Computed values

According to TASK, O_i near the a-Al2O3/a-InGa3Zn2O8 interface (depth 0.2 Å in a-Al2O3 from interface 1, q = +1: 1 Ga and 1 O neighbours, q = -2: 2 Ga and 1 Zn neighbours) (remark: one site in one model; shallow levels aren't counted; its depth differs with its charge) has a stable charge state at the VBM of amorphous InGa3Zn2O8 of 1 e and a stable charge state at the CBM of amorphous InGa3Zn2O8 of -2 e.